Compound & Space group & Case & Method & Remark & ¹⁷O nuclear quadrupole coupling e²Qq/h [MHz] \\
\hline
β-Ga2O3 & C2/m & Au on Ga's site, charge +1, spin 1/2, on the Ga site with 6 O at a mean 2.00 Å, about C1 symmetry, nucleus: O with 2 Ga at 1.87 to 2.00 Å and 1 Au at 2.00 Å, 2.0 Å from the atom with the most spin & PBEsol on HSE06 geometries & the sign means little, as η is near 1 & 8.09 \\
monoclinic ZrO2 & P21/c & N on O's site next to N on O's site, charge -1, spin 1/2, on the O site with 4 Zr at a mean 2.21 Å and the O site with 4 Zr at a mean 2.21 Å, about Ci symmetry, nucleus: O with 4 Zr at 2.15 to 2.30 Å, 2.79 Å from the atom with the most spin, mean of 2 alike & PBEsol on HSE06 geometries & this charge is never the stable one; the sign means little, as η is near 1 & 0.66 \\